At the DFT-HSE06 level, substitutional P on the Si site in zircon-type HfSiO4 (remark: this charge state isn't settled) shows a closest phosphorus–oxygen distance, charge state +1 of 1.53 Å, a P displacement from the ideal lattice site, charge state +1 of 0.00 Å, a closest phosphorus–oxygen distance, charge state -1 of 1.56 Å, a P displacement from the ideal lattice site, charge state -1 of 1.10 Å, a closest phosphorus–oxygen distance, charge state -3 of 1.68 Å and a P displacement from the ideal lattice site, charge state -3 of 0.90 Å.
At the ωB97M-V//ωB97X-D3(BJ) level, the gas-phase dissociation Hf(NMe2)2(OH)2 → Hf(NMe2)2(OH) + OH (remark: not checked against measurements) shows a bond strength (BDE, 0 K) of 5.76 eV.